gallium(III) phosphide
functional: r²SCAN
incompressibility: 89 GPa
measured: bulk modulus = 88.7 GPa (zincblende)

BaCdAu2Zn (F222)
functional: MACE-MPA-0 (machine-learned potential)
maximum phonon frequency at Γ (simulation cell): 126.9 1/cm